Computed values

We ran r²SCAN+rVV10 on Fm-3m LaS(100) on R-3m Ba3Nb2O8(01-12) (remark: this method failed a lab check: work of separation) and found that its work of interfacial separation is 0.751 J/m2. We ran r²SCAN+rVV10 on a film of Na2PtO2(011) [Immm] on zinc silicon nitride (100) [Pna2_1] and found that its work of interfacial separation is 1.73 J/m2, its minimum distance across the interface d_min is 1.80 Å and its interface dipole potential step ΔV is -4.23 eV. When a film of PtCoO2(0001) [R-3m] on BaCu2O2(100) [I4_1/amd] is calculated with r²SCAN+rVV10 (remark: this method failed a lab check: work of separation), the work of interfacial separation is 2.49 J/m2. When a film of titanium disilicide (010) [Fddd] on Cu2SnTe3(101) [Imm2], fit 2 is calculated with r²SCAN+rVV10, the work of interfacial separation is 1.41 J/m2, the minimum distance across the interface d_min is 2.30 Å and the ΔΦ (film relative to the substrate) is 0.0965 eV. When a film of magnesium antimonate (100) [P4_2/mnm] on barium orthostannate (001) [I4/mmm] is calculated with r²SCAN+rVV10, the work of interfacial separation is 0.453 J/m2, the minimum distance across the interface d_min is 2.71 Å and the interface dipole potential step ΔV is 1.99 eV. We ran r²SCAN+rVV10 on a film of aluminum(110) [Fm-3m] on triiron silicide (110) [Fm-3m] and found that its work of interfacial separation is 3.15 J/m2, its minimum distance across the interface d_min is 2.44 Å and its ΔΦ (film relative to the substrate) is -0.643 eV. When a film of niobium monoxide (100) [Pm-3m] on tellurium dioxide (101) [P4_12_12] is calculated with r²SCAN+rVV10 (remark: this method failed a lab check: work of separation), the work of interfacial separation is 3.42 J/m2. When a film of sodium yttrium sulfide (0001) [R-3m] on tantalum(V) nitride (001) [Cmcm] is calculated with r²SCAN+rVV10, the work of interfacial separation is 1.01 J/m2, the minimum distance across the interface d_min is 2.27 Å and the interface dipole potential step ΔV is -2.54 eV.